Simulation summary

InGaZnO₄ quenched into the amorphous state at 270 K ps⁻¹, H atom (of a hydroxyl; nearest O at 0.978 and 1.89 Å; its O has In at 2.15 Å (which has 5 O), In at 2.18 Å (6 O), In at 2.43 Å (7 O)) at interstitial H (charge +1; as a hydroxyl; nearest metals In at 2.6 Å, In at 2.7 Å, In at 2.8 Å, Ga at 2.8 Å and Zn at 2.9 Å)
functional: LAK on r2SCAN geometries
remark: such values missed their lab check, which had only other elements; a learned potential made the glass; includes a lasting rearrangement of the glass
C_Q(²H): 0.255 MHz
asymmetry ηQ of the quadrupole coupling tensor: 0.04